Compound & Case & Functional & F–Al bond length to the surface before the recoil [Å] & net Bader charge of the kicked fluorine atom prior to recoil [e] & pre-recoil average Bader net charge of the aluminum atoms bonded to it [e] \\
\hline
initially bare Al(111), then modified (added F: 1.2 per nm²) & recoil ejection of F from the surface, kick along the outward normal to the F atom, which has 1 F-Al bond to the surface and is outermost, 0.83 nm² cell at 0 K & r²SCAN & 1.69 & -0.89 & 1.01 \\